DFT results

Compound & Space group & Functional & Mean electron effective mass [electron masses] \\
\hline
SnGeSi2O8 & C2 & GGA-PBEsol & 0.60 \\